compound & symmetry & functional & lattice parameter a [Å] & lattice constant b [Å] & lattice constant c [Å] \\
\hline
Cu3AsS2Se2 & C2, #5 & DFT (r2SCAN) & 12.01 & 5.402 & 5.420 \\